Calculated properties

Sb in place of one Ni atom 4.0 Å below the Ni/Si-terminated NiSi(111) surface (axes b < a < c) was studied in rev-vdW-DF2 (remark: metastable, as a structure with a displaced host atom lies over 1 eV lower), where its height of Sb relative to the top atomic plane of the clean surface equals -3.85 Å, its displacement Δr of Sb from its nominal lattice site equals 0.15 Å, its minimum Sb–Si interatomic distance equals 2.58 Å, its minimum Sb–Ni interatomic distance equals 2.65 Å, its Bader charge on Sb equals 0.06 e and its maximum relaxation distance of any host atom equals 0.45 Å.